a Ge dangling bond (backed by two Ge and one Si) near the interface of SiO2 on relaxed Si0.25Ge0.75(001), 0.5 Å into the Si0.25Ge0.75 from interface 2, total charge 0, reaction: Ge-H + HF → Ge-F + H2 | r2SCAN+rVV10 (remark: one path at one site in one model; not checked against measurements) | energy of the initial state relative to the neutral passivated site alone and HF in the gas -0.33 eV | energy of the transition state relative to the neutral passivated site alone and HF in the gas 1.25 eV | reaction energy from separated reactants to separated products -0.38 eV
amorphous oxide with a metal composition of In:Ga:Zn = 1:4:1, O atom (bonded to 3 Ga at 1.81 to 1.95 Å), quenched sample no. 7, free of defects | r²SCAN (remark: such values missed their lab check; a learned potential made the glass) | quadrupole coupling C_Q of ¹⁷O 6.03 MHz | field-gradient asymmetry η 0.26